compound & symmetry & system & functional & remark & result \\
\hline
BaPt2Al2 & I4/mmm & on the lattice of BaPt2Zn2 & GGA-PBEsol & - & computed E$_{gap}$ 0.0 eV \\
rhombohedral RhSrF$_6$ & R$\bar{3}$, #148 & - & GGA-PBEsol & - & lowest ω$_{opt}$(Γ) (< 0 if imaginary) 78.12 1/cm \\
tetragonal ordered PbS$_{0.4}$Se$_{0.6}$ & I4/mmm, #139 & under biaxial strain of +1.5% in the (001) plane & DSH+SOC & - & computed E$_g$ (direct) 0.264 eV \\
monoclinic W$_2$SeS$_2$Te & Cm, #8 & - & SCAN & doubtful: it includes the strain energy of another functional's geometry & formation enthalpy -0.5 eV per atom \\
rhombohedral In$_4$ZnCdO$_8$ & R3m, #160 & under biaxial strain of -0.8% in the (0001) plane & r²SCAN & - & computed E$_g$ (direct) 0.997 eV \\
rhombohedral OsCsF$_6$ & R$\bar{3}$, #148 & - & GGA-PBEsol & - & average volume per atom 18 Å³/atom \\
hexagonal Sn$_2$Al$_3$ZnCa$_3$ & P$\bar{6}$2m, #189 & - & r2SCAN+D3(BJ) & - & density of states N(E) averaged over approximately E$_F$ ± 0.2 eV 0.329 states/eV per atom \\
hexagonal CuYSi & P$\bar{6}$2m, #189 & - & r²SCAN & doubtful & phonon resistivity ρ$_{ph}$ perpendicular to c at T = 300 K 93.74 μΩ cm; ρ$_{ph}$(300 K) along c 31.13 μΩ cm; dimensionless electron–phonon coupling λ$_{el}$-ph 0.149; 300 K electron mean free path 11.90 nm \\